Computed values

When TaWO4 in Pmn21 is calculated with r2SCAN, the density of states within about 0.4 eV of the Fermi energy is 0.323 states/eV per atom.
We ran HSE06 on the point defect Va_La^{0} (site 2 of 5) in tetragonal MgLa14Bi in P4/mmm (32-atom cell) and found that its density of states within about 0.4 eV of the Fermi energy is 1.132 states/eV per atom.
When SrPt2Si in P3212 is calculated with LDA, the density of states within about 0.4 eV of the Fermi energy is 0.380 states/eV per atom.
We ran PBEsol on a neutral Y vacancy in Y3AgIn5 in P31m (27-atom cell) and found that its density of states within about 0.4 eV of the Fermi energy is 0.432 states/eV per atom.